orthorhombic ordered Ta0.5Nb0.5As0.5P0.5 (space group Imm2, No. 44), neutral Ta-on-Nb antisite (Ta_Nb), 36-atom cell by r²SCAN+rVV10 → average DOS within approximately ±0.4 eV of the Fermi level 0.191 states/eV per atom